[r²SCAN] monoclinic Ca2MgScSe4 in P2/m, no. 10: L* (CIELAB colour) = 43, CIELAB red-green coordinate a* = -2, b* = -7, C* = 8